DFT results

rutile SnO2 (space group P42/mnm), +2% biaxial strain in the (001) plane by GW (G0W0 from PBE) => calculated E_gap 2.24 eV; vs observed: unstrained SnO2 (tetragonal, P42/mnm): band gap 3.6 eV
hexagonal Ga2IN (space group #187), on the lattice of Ga2NBr by HSE03 => calculated E_gap 0.00 eV
cubic CoMo2 (space group #225) by DFT (LDA) => calculated E_gap 0.00 eV
trigonal ordered CdS0.5Se0.5 (space group #156), -4.5% biaxial strain in the (0001) plane, other dimensions held by DFT-PBE => calculated E_gap 0.70 eV
orthorhombic ZnGeN2 (space group Pna21) by HSE06@PBE => calculated E_gap 3.27 eV; vs observed: band gap 3.3 eV (approximate value)
orthorhombic ordered Hf0.25Zr0.75O2 (space group #38) by HSE06@PBE => calculated E_gap 6.18 eV
tetragonal ordered Ba0.5Sr0.5TiO3 (space group #99), -1.2% uniaxial strain along [100] by RPBE => calculated E_gap 1.79 eV; vs observed: Ba0.5Sr0.5TiO3 (alloy, Pm-3m): optical gap 3.96 eV (film)
tetragonal Cl6InLiRb2 (space group #123), on the lattice of Cs2LiInCl6 by HSE06@PBE => calculated E_gap 2.49 eV
monoclinic Al4CdO7 (space group #15), +2.4% uniaxial strain along [100] by PBE0@PBE => calculated E_gap 5.61 eV
rhombohedral ordered Mg0.5Zn0.5SiO3 (space group #146), -3.6% uniaxial strain along [11-20], other dimensions held by hybrid DFT (HSE06) => calculated E_gap 7.00 eV
trigonal ordered Ge0.25Si0.75 (space group #156), +0.8% uniaxial strain along [0001] by PBE0@PBE => calculated E_gap 1.58 eV
monoclinic ordered W0.75Mo0.25S0.5Se1.5 (space group #6) by HSE06@PBE => calculated E_gap 1.23 eV